DFT results

SrCu2O3 [Pmmn, #59], H atom occupying an O lattice site (6-fold site), sublattice concentration 1/24 by hybrid DFT (HSE06) -> D(E) averaged from about 0.4 eV below to about 0.4 eV above E_F 0.251 states/eV per atom
Ge4C(110) [C2/m, #12], 3.6 Å thick by hybrid DFT (HSE06) -> ionization potential 4.82 eV